When trigonal AgKBr2 (10-10) (space group P-3m1) (11.0 Å film) is calculated with HSE06@PBE, the calculated band gap E_g is 3.42 eV. When a freestanding sheet of nickel chromate (NiCrO4) is calculated with DFT-PBEsol, the calculated band gap E_g is 0.00 eV. We ran DFT-PBEsol on zinc-blende gallium phosphide and found that its calculated band gap E_g is 1.46 eV. As measured, it has a band gap of 2.27 eV (zincblende, 300 K, indirect). When trigonal ZnMgO2 (11-20) (space group P3m1) (4.9 Å film) is calculated with HSE06@PBE, the calculated band gap E_g is 3.87 eV. Measurements on Mg0.5Zn0.5O (alloy) find a band gap of 4.5 eV (film). We ran hybrid DFT (HSE06) on a freestanding sheet of monoclinic GaCuBr4 (space group P2/m) (1 layer) and found that its calculated band gap E_g is 1.74 eV. When tetragonal calcium carbide (110) (16.2 Å film) is calculated with HSE06@PBE, the calculated band gap E_g is 2.72 eV. We ran DFT-PBEsol on rhombohedral Al5P3As2 (11-20) (space group R3m) (3.9 Å film) and found that its calculated band gap E_g is 2.05 eV. When a (0001) thin film of YLa3 (about 9 Å thick) is calculated with DFT-PBE, the calculated band gap E_g is 0.00 eV.